Calculated properties

Ta₄MoWFe₂ intermetallic (No. 123), 1 + 1 superlattice | MACE-MPA-0 (machine-learned potential) | elastic constant C44 75.24 GPa | Poisson's ratio (Hill average) 0.338 | longitudinal speed of sound in a polycrystal 5.265 km/s | transverse speed of sound in a polycrystal 2.603 km/s | elastic Debye temperature 346.8 K
Sc₄CuAuZnAl (No. 166), 2 + 2 superlattice | MACE-MPA-0 (machine-learned potential) | elastic constant C44 36.05 GPa | Poisson's ratio (Hill average) 0.275 | longitudinal speed of sound in a polycrystal 4.695 km/s | transverse speed of sound in a polycrystal 2.614 km/s | elastic Debye temperature 325.5 K
MoWFe2Pt4 (P4/mmm), 1 + 1 superlattice | EAM (force field) | elastic constant C44 70.55 GPa | Poisson's ratio (Hill average) 0.385 | longitudinal speed of sound in a polycrystal 3.979 km/s | transverse speed of sound in a polycrystal 1.722 km/s | elastic Debye temperature 237.7 K
TiCo2AsP (P-3m1), 2 + 2 superlattice | SevenNet-l3i5 (machine-learned potential) | elastic constant C44 62.38 GPa | Poisson's ratio (Hill average) 0.386 | longitudinal speed of sound in a polycrystal 5.575 km/s | transverse speed of sound in a polycrystal 2.401 km/s | elastic Debye temperature 335.2 K